Calculated properties

We ran DFT (r2SCAN) on F on O's site next to Hf on Al's site in α-Al2O3 (space group R-3c) (charge 0, atom: Hf with 5 O at 2.05 to 2.13 Å, 1 F at 2.17 Å and 1 Al at 2.62 Å, part of the defect) and found that its ground-state partial charge on hafnium from Bader analysis is 1.75 e.

We ran r2SCAN on r2SCAN+rVV10 geometries on a surface Hf atom (bonded to 6 F, and to N of the adsorbate; 0.2 Å below the adsorbate-free surface's top heavy atom) beside intact adsorbed HfCp(NMe2)3 on fluorinated monoclinic HfO2(-111) surface (18.3 F/nm²) (adsorbate coverage of 0.76 per nm²) (remark: the surface is metastable, as it has a lower form; a bond of the surface opens; less sure, as electrons probably drifted into a level that the hole pulls down) and found that its final-state Bader charge of Hf, including the core-hole charge is 2.83 e.

When a Hf atom (in C6H18HfN3; bonded to 3 N, and to 2 O of the surface) of the adsorbed product of the step Hf(NMe2)4 → Hf(NMe2)3* + NMe2* on bare (010) β-Ga2O3 (adsorbate coverage of 0.73 per nm²) is calculated with r2SCAN on r2SCAN+rVV10 geometries (remark: the surface is metastable, as it has a lower form; the product may have lower forms), the initial-state Bader charge of Hf (no core hole) is 2.46 e, the final-state Bader charge of Hf, including the core-hole charge is 2.50 e and the adsorbate Bader electron gain in the core-hole state (overstates charge transfer) is 0.40.

When a pair made of a N substitutional on O and a F substitutional on O in zircon-type hafnium silicate (defect charge of 0) is calculated with DFT (r2SCAN), the Bader atomic charge at a single Hf site (distance to defect centre: 3.3 Å) is 2.69 e, the Bader atomic charge at a single Hf site (distance to defect centre: 3.4 Å) is 2.73 e, the average partial charge from Bader analysis of 2 oxygen atoms 3.8 Å away from the defect center is -1.48 e, the average partial charge from Bader analysis of 2 oxygen atoms 3.9 Å away from the defect center is -1.48 e, the Bader atomic charge at a single Si site (distance to defect centre: 4.7 Å) is 3.18 e and the Bader atomic charge at a single Si site (distance to defect centre: 4.9 Å) is 3.19 e.

We ran DFT (r2SCAN) on a pair made of a Hf substitutional on Al and a B substitutional on Al in wurtzite aluminum nitride (charge -1, atom: Hf with 4 N at 2.02 to 2.16 Å and 1 B at 2.35 Å, part of the defect) (remark: the ground state's spin is unsure) and found that its ground-state partial charge on hafnium from Bader analysis is 2.10 e.

We ran DFT (r2SCAN) on a single interstitial Hf atom in a-TiSi (atom relaxed after insertion at the largest voids, unweighted mean over sites) (remark: a learned potential made the glass) and found that its Bader effective charge of Hf at its stable site, positive for electron loss is 1.12 e, its volume assigned to hafnium at rest by Bader partitioning of the charge density is 15.3 Å3, its local magnetic moment of Hf in the relaxed position is 0 Bohr magnetons and its nearest-neighbor distance of Hf in the relaxed structure is 2.63 Å.

We ran DFT (r2SCAN) on a pair made of a H interstitial and a Hf substitutional on Zr in m-zirconia (charge +1, atom: Hf with 7 O at 2.07 to 2.18 Å and 1 H at 2.35 Å, part of the defect) and found that its ground-state partial charge on hafnium from Bader analysis is 2.64 e.

When vacancy-assisted Hf migration in palladium silicide (Pd2Si) (space group P-62m) (replacing palladium, with a palladium-site vacancy as its partner) is calculated with DFT (r2SCAN), the QB(Hf, TS) from Bader charge analysis is 1.78 e, the m_Hf at the TS is 0 Bohr magnetons, the saddle-point relaxation volume is 8.0 Å3, the minimum Hf-Pd distance at the transition state is 2.73 Å and the minimum Hf-Si distance at the transition state is 2.81 Å.